r²SCAN predicts that an α-In2Se3-type monolayer of In2S2Se (S-In-Se-In-S from the bottom) (relaxed from a polar start, fourfold metal below and sixfold above) (remark: not checked against measurements; another form is lower than the polar one) has a valence band maximum relative to the vacuum above of -6.973 eV and a conduction band minimum relative to the vacuum above of -5.824 eV.
r²SCAN+rVV10 gives a 6-layer WS2 film with stacking AbA BcB AbA CaC BcB CaC, lettered from the bottom (stacking listed bottom to top, anions in uppercase) (remark: not checked against measurements) a valence band maximum relative to the vacuum above (at Γ) of -5.254 eV, a share of the valence band maximum on layer 1 from the bottom of 9 %, a share of the valence band maximum on layer 2 from the bottom of 37 %, a share of the valence band maximum on layer 3 from the bottom of 35 %, a share of the valence band maximum on layer 4 from the bottom of 15 % and a share of the valence band maximum on layer 5 from the bottom of 4 %.
rev-vdW-DF2 with spin-orbit coupling gives 6-layer WSe2 stacked AbA BcB CaC BcB CaC BcB from bottom to top (stacking listed bottom to top, anions in uppercase) (remark: not checked against measurements) a valence band maximum relative to the vacuum above (at Γ) of -4.996 eV, a share of the valence band maximum on layer 1 from the bottom of 2 %, a share of the valence band maximum on layer 2 from the bottom of 13 %, a share of the valence band maximum on layer 3 from the bottom of 30 %, a share of the valence band maximum on layer 4 from the bottom of 30 % and a share of the valence band maximum on layer 5 from the bottom of 21 %.
optB86b-vdW predicts that monolayer MgCl2 on monolayer PtSe2 in antiparallel AbC AcB stacking (stacking sequence read from the bottom up, capital letters denote anions, lattice-matched by strain) (remark: not checked against measurements) has a valence band maximum relative to the vacuum above of -5.552 eV and a conduction band minimum relative to the vacuum above of -4.252 eV.
PBEsol with spin-orbit coupling predicts that a single quintuple layer of Al2S2Se in the α-In2Se3 type with S-Al-Se-Al-S atomic sheets from the bottom (relaxed from a polar seed structure with metal-anion tetrahedra below and octahedra above) (remark: not checked against measurements; another form is lower than the polar one) has a valence band maximum relative to the vacuum above (at Γ) of -6.475 eV and a conduction band minimum relative to the vacuum above (at M) of -5.264 eV.
rev-vdW-DF2 with spin-orbit coupling gives a bilayer of GaSe-type GaInSe2 (Se-Ga-In-Se from the bottom) on GaSe-type GaInSe2 (Se-In-Ga-Se from the bottom) in AbbA BccB stacking (stacking listed bottom to top, anions in uppercase) (remark: not checked against measurements) a valence band maximum relative to the vacuum above (at 0.15 of the way from Γ to K) of -5.850 eV, a share of the valence band maximum on layer 1 from the bottom of 48 %, a share of the valence band maximum on layer 2 from the bottom of 52 %, a conduction band minimum relative to the vacuum above (at Γ) of -4.921 eV, a share of the conduction band minimum on layer 1 from the bottom of 48 % and a share of the conduction band minimum on layer 2 from the bottom of 52 %.
DFT-LDA predicts that a monolayer of AlGaSe3 adopting the α-In2Se3 structure, layer sequence Se–Ga–Se–Al–Se from top to bottom (relaxed from a polar seed structure with metal-anion tetrahedra below and octahedra above) (remark: not checked against measurements; another form is lower than the polar one) has a valence band maximum relative to the vacuum above of -6.188 eV and a conduction band minimum relative to the vacuum above of -5.199 eV.
rev-vdW-DF2 with spin-orbit coupling gives a bilayer of GaSe-type GaInS2 (S-In-Ga-S from the bottom) on SnS2 in AbC BaaB stacking (stacking sequence read from the bottom up, capital letters denote anions, lattice-matched by strain) (remark: not checked against measurements) a valence band maximum relative to the vacuum above (at 0.28 of the way from Γ to K) of -6.262 eV, a share of the valence band maximum on layer 1 from the bottom of 18 %, a share of the valence band maximum on layer 2 from the bottom of 82 %, a conduction band minimum relative to the vacuum above (at M) of -5.173 eV, a share of the conduction band minimum on layer 1 from the bottom of 98 % and a share of the conduction band minimum on layer 2 from the bottom of 2 %.
DFT-LDA predicts that a parallel bilayer of WSi2N4 in AbBcBbA BcCaCcB stacking (under a vertical pressure of 4 GPa, sites lettered from the bottom, anions in capitals) (remark: not checked against measurements) has a valence band maximum relative to the vacuum above of -4.946 eV and a conduction band minimum relative to the vacuum above of -3.247 eV.
optB86b-vdW gives a heterostructure of monolayer PtSe2 on polar monolayer CuGaP2Se6 (PtSe2(√3×√3)/polar layer(1×1), interlayer twist 30°, polar layer strained to commensurability, its Cu-free face at the interface, its dipole away from the interface) (remark: not checked against measurements) a valence band maximum relative to the vacuum above of -5.737 eV and a conduction band minimum relative to the vacuum above of -5.229 eV.
rev-vdW-DF2 gives a bilayer of GaSe-type In2SeTe (Se-In-In-Te from the bottom) in AbbA CaaC stacking (stacking listed bottom to top, anions in uppercase) (remark: not checked against measurements) a valence band maximum relative to the vacuum above of -5.275 eV and a conduction band minimum relative to the vacuum above of -4.555 eV.
HSE06 on r²SCAN+rVV10 geometries predicts that a bilayer of HfSSe (Se-Hf-S from the bottom) on GaSe in AbbA CbA stacking (sites lettered from the bottom, anions in capitals, strained to a common lattice) (remark: not checked against measurements) has a valence band maximum relative to the vacuum above (at 0.17 of the way from Γ to K) of -6.171 eV, a share of the valence band maximum on layer 1 from the bottom of 84 %, a share of the valence band maximum on layer 2 from the bottom of 16 %, a conduction band minimum relative to the vacuum above (at M) of -4.770 eV, a share of the conduction band minimum on layer 1 from the bottom of 0.00 % and a share of the conduction band minimum on layer 2 from the bottom of 100 %.
HSE06 on r²SCAN+rVV10 geometries gives a bilayer of SnSSe (S-Sn-Se from the bottom) on SnSe2 in AbC AbC stacking (sites lettered from the bottom, anions in capitals, strained to a common lattice) (remark: not checked against measurements) a valence band maximum relative to the vacuum above (at 0.24 of the way from Γ to M) of -6.185 eV, a share of the valence band maximum on layer 1 from the bottom of 100 %, a share of the valence band maximum on layer 2 from the bottom of 0.00 %, a conduction band minimum relative to the vacuum above (at M) of -4.942 eV, a share of the conduction band minimum on layer 1 from the bottom of 19 % and a share of the conduction band minimum on layer 2 from the bottom of 81 %.
DFT-LDA predicts that an AP-stacked bilayer of GaSe-structured AlSe with the AbbA BaaB stacking sequence (stacking listed bottom to top, anions in uppercase) (remark: not checked against measurements) has a valence band maximum relative to the vacuum above of -5.773 eV and a conduction band minimum relative to the vacuum above of -4.268 eV.
HSE06 on r²SCAN+rVV10 geometries predicts that a bilayer of GaSe-type GaInS2 (S-Ga-In-S from the bottom) on GaSe in AbbA BccB stacking (sites lettered from the bottom, anions in capitals, strained to a common lattice) (remark: not checked against measurements) has a valence band maximum relative to the vacuum above (at 0.14 of the way from Γ to K) of -6.569 eV, a share of the valence band maximum on layer 1 from the bottom of 71 %, a share of the valence band maximum on layer 2 from the bottom of 29 %, a conduction band minimum relative to the vacuum above (at Γ) of -4.311 eV, a share of the conduction band minimum on layer 1 from the bottom of 9 % and a share of the conduction band minimum on layer 2 from the bottom of 91 %.
PBEsol with spin-orbit coupling predicts that a CuAlP2S6 monolayer with the CuInP2S6 prototype structure (upward dipole, relaxed starting from a polar structure) (remark: not checked against measurements; another form is lower than the polar one) has a valence band maximum relative to the vacuum above (at K) of -5.674 eV and a conduction band minimum relative to the vacuum above (at Γ) of -3.464 eV.